Q: What does r²SCAN give for Cu on Sn's site in rutile SnO2 (space group P42/mnm) (charge -1, 2 unpaired electrons)?
A: The on-site IFC of Cu (softest axis) is 12.8 eV/Å², the on-site force constant of Cu along the intermediate principal axis is 13.1 eV/Å² and the on-site force constant of Cu along the stiffest direction is 18.7 eV/Å².

Q: What does PBEsol give for a substitutional Cu impurity at the Si site in 3C-carborundum (charge -1, 2 unpaired electrons) (remark: rough, as its electronic state depends on the k-points; sensitive to a small gap between the defect's levels)?
A: The on-site IFC of Cu (softest axis) is 8.9 eV/Å², the on-site force constant of Cu along the intermediate principal axis is 8.9 eV/Å² and the on-site force constant of Cu along the stiffest direction is 11.9 eV/Å².